Computed values

| compound | method | remark | Bi interstitial(cy) migration barrier along [001] [eV] | Bi interstitial(cy) migration barrier along [1-30] [eV] |
|---|---|---|---|---|
| GB diffusion of Bi in the Σ5 (310)[001] symmetric tilt GB of fcc Cu | r2SCAN | this method missed its lab check | 1.50 | 1.67 |